DFT results

tetragonal SrTi2Ir3 (P4/mmm), on the lattice of LaTi2Ir3; vdW-DF; electronic density of states near the Fermi level (within about 0.2 eV): 0.598 states/eV per atom
orthorhombic LaZn2GaGe (Imm2); DFT (LDA); electronic density of states near the Fermi level (within about 0.2 eV): 0.265 states/eV per atom
La3AlO (P4/mmm); hybrid DFT (HSE06); electronic density of states near the Fermi level (within about 0.2 eV): 0.621 states/eV per atom
trigonal BaLaIr (P3m1); vdW-DF-C09 (remark: doubtful: it relaxed to a cell whose proportions differ from the given one's by over 8%); electronic density of states near the Fermi level (within about 0.2 eV): 0.403 states/eV per atom; mean carrier speed at the Fermi energy: 3.937 10⁵ m/s